{"compound": "Ag2HgSiOTe3", "space_group": "Cm", "method": "r²SCAN", "lowest q = 0 optical phonon frequency ν_opt (minus sign if imaginary) [cm⁻¹]": 15.61}
{"compound": "cesium hexafluoroaurate", "space_group": "R3̄, #148", "method": "r²SCAN", "lowest q = 0 optical phonon frequency ν_opt (minus sign if imaginary) [cm⁻¹]": 64.55, "⟨ε∞⟩": 2.434, "mean long-wavelength refractive index": 1.560, "linear birefringence (e-ray index minus o-ray index)": 0.015}
{"compound": "Al₃Ni₂Y", "space_group": "P6/mmm, #191", "system": "at the lattice parameters of YPd₂Al₃", "method": "r²SCAN", "lowest q = 0 optical phonon frequency ν_opt (minus sign if imaginary) [cm⁻¹]": 109.3}
{"compound": "MoBr6", "space_group": "R-3", "system": "at 2 GPa", "method": "r2SCAN+rVV10", "lowest q = 0 optical phonon frequency ν_opt (minus sign if imaginary) [cm⁻¹]": 62.72}
{"compound": "AgBaNaS₄Sn", "space_group": "I4̄, #82", "system": "at 2 GPa", "method": "GGA-PBEsol", "lowest q = 0 optical phonon frequency ν_opt (minus sign if imaginary) [cm⁻¹]": 35.90, "⟨ε∞⟩": 6.255, "mean long-wavelength refractive index": 2.501, "linear birefringence (e-ray index minus o-ray index)": -0.154}
{"compound": "NbSi₄Ti₄V₃", "space_group": "I4̄2m, #121", "method": "SevenNet-l3i5 (machine-learned potential)", "lowest q = 0 optical phonon frequency ν_opt (minus sign if imaginary) [cm⁻¹]": 82.91}
{"compound": "P₂SrZn₂", "space_group": "P3̄m1, #164", "system": "at 6 GPa", "method": "GGA-PBEsol", "lowest q = 0 optical phonon frequency ν_opt (minus sign if imaginary) [cm⁻¹]": 91.65, "isotropic average of the lattice thermal conductivity tensor at 300 K [W m-1 K-1]": 13.14, "300 K lattice thermal conductivity (LTC) transverse to the c axis [W m-1 K-1]": 15.50, "lattice thermal conductivity κL along c at 300 K [W m-1 K-1]": 8.433, "isotopically pure lattice thermal conductivity κ_pure at 300 K, averaged over x, y and z [W m-1 K-1]": 14.16}
{"compound": "Ru₂TaV", "space_group": "P4/mmm, #123", "system": "at the lattice parameters of ZrVRu₂", "method": "HSE", "lowest q = 0 optical phonon frequency ν_opt (minus sign if imaginary) [cm⁻¹]": 121.3}